Computed values

* Sc2Te3 (R-3c), (0001)-oriented surface, film thickness 9.9 Å: HSE06 CBM depth below vacuum 4.59 eV
* Au3BiGa4Sr2 (P-4m2), neutral gallium vacancy defect (VGa) (site 2 of 3), 30-atom host supercell: r2SCAN+D4 mean density of states in a window of roughly ±0.4 eV centred on EF 0.394 states/eV per atom
* KNaPH (P3m1), (11-20) surface, 12.4 Å film: HSE06 ionization potential 3.02 eV
* HfO4W (P4/nmm), (100)-oriented surface, film thickness 7.1 Å: PBEsol (remark: doubtful: the cells may differ in a second way, such as a distortion that only some of them made, so their differences needn't come from the stated change) work function 3.59 eV
* Au2Nb3 (I4/mmm): BEEF-vdW mean density of states in a window of roughly ±0.4 eV centred on EF 0.674 states/eV per atom
* Ru4TaTi3 (P4/mmm), (110)-oriented surface, film thickness 8.7 Å: HSE06 work function 4.63 eV
* Ag3CuF8 (R-3m), neutral fluorine vacancy defect (VF) (2-fold site), 24-atom host supercell: r2SCAN mean outward relaxation of the nearest neighbours around the defect -0.012 Å, maximum host-atom displacement 0.221 Å
* SnZnTe2 (P63mc), sheet, 2 layers: rVV10 energy of cleavage 0.38 J/m^2
* MgSnSr (Pnma), (100)-oriented surface, film thickness 16.2 Å: MACE-MPA-0 (machine-learned potential) specific surface energy 0.79 J/m^2
* CuH6IrK2 (P-3m1), (11-20)-oriented surface, film thickness 8.4 Å: HSEsol CBM depth below vacuum 1.87 eV
* Cd2CuO8P2 (P-1), (001)-oriented surface, film thickness 19.5 Å: TM (remark: doubtful: it includes the strain energy of another functional's geometry) specific surface energy 0.49 J/m^2
* Al2As3B (Imm2), (010)-oriented surface, film thickness 17.1 Å: LAK (remark: doubtful: it includes the strain energy of another functional's geometry) specific surface energy 1.12 J/m^2
* Hf3S2Se6V (Cm), neutral sulfur vacancy defect (Va(S)) (next to 1 Hf and 2 V), 36-atom supercell, referenced to the pure elements: MACE-MPA-0 (machine-learned potential) (remark: doubtful: it includes the strain energy of another functional's geometry) E_f 1.47 eV
* Al3Ba2 (P-1), tin on the aluminum site (SnAl) (site 1 of 2), substituted fraction x = 1/18: PBEsol ΔE_sub -0.69 eV
* Co2La6Pd, (11-20)-cut slab, ~14 Å slab cut parallel to the {10-10} planes of the hexagonal parent structure: MVS work function 2.52 eV
* CuIn2Pd8 (C2/m): PBEsol E_f -0.30 eV atom⁻¹
* CdMg2Se3 (Cc), (010)-oriented surface, film thickness 19.0 Å: N12-SX (remark: doubtful: it includes the strain energy of another functional's geometry) specific surface energy 0.40 J/m^2
* Heusler NbNi2Ga (Fm-3m), (110) surface, 8.4 Å film: r2SCAN specific surface energy 2.00 J/m^2
* AsGa3In2Sb4 (R3m), (11-20)-oriented surface, film thickness 4.4 Å: HSEsol CBM depth below vacuum 3.67 eV
* titanite-type CaGe2O5 (C2/c): HSEsol computed maximum bandgap in the neighbourhood of the Fermi energy 4.787 eV, computed energy gap between occupied and unoccupied states 4.787 eV
* MoGaO3 (C2/c), (001) surface, 7.8 Å film: PBEsol (remark: not the ground state) largest local magnetic moment (spin contribution) 1.634 μB
* Al3Co3Cu2Ta (Amm2): revTPSS (remark: doubtful: it includes the strain energy of another functional's geometry) mixing energy relative to CuCoAl and TaCoAl in the P-62m structure 28.88 meV atom⁻¹
* CdGeN2 (I-42d), Ga substituting for Cd, 1 in 10: PBEsol (remark: doubtful) ΔE_sub -0.36 eV
* CuPd2Sc3 (P-3m1), (10-10)-oriented surface, film thickness 11.9 Å: HSE06 mean density of states in a window of roughly ±0.2 eV centred on EF 0.564 states/eV per atom
* Au3Sb2 (P21/c): PBEsol unit-cell parameter a 4.212 Å, lattice parameter b 8.398 Å, unit cell dimension c 6.871 Å
* Ba2PbPdO4 (I4/mmm): PBEsol R at 589 nm 39.98 %, optical constant n at 589 nm 3.497, extinction coefficient at 589 nm 1.755, optical constant n at 193 nm 1.857, extinction coefficient at 193 nm 0.934
* S2Zr (P21/m), (100)-oriented surface, film thickness 4.8 Å: r2SCAN+rVV10 CBM depth below vacuum 5.02 eV
* AgCu2Y3 (P4/mmm): PET-MAD-S 1.6 (machine-learned potential) Voigt–Reuss–Hill shear modulus 30.78 GPa, E_Hill 80.41 GPa, elastic tensor component C11 109.1 GPa, elastic tensor component C12 48.01 GPa, elastic tensor component C13 49.97 GPa, elastic tensor component C33 107.9 GPa
* Au8Ge (I4/mmm), (110)-oriented surface, film thickness 12.3 Å: PET-OMat-S (machine-learned potential) specific surface energy 0.80 J/m^2
* Cd2HgSeTe2 (Cm), (010) surface, 4.5 Å film: N12-SX computed band gap 2.42 eV
* CrNNb (P4/nmm), (101)-oriented surface, film thickness 11.1 Å: HSE06 mean density of states in a window of roughly ±0.2 eV centred on EF 0.323 states/eV per atom
* AgInTe2 (Pna21), (010)-oriented surface, film thickness 4.5 Å: r2SCAN+D3(BJ)-ATM ionization potential 5.65 eV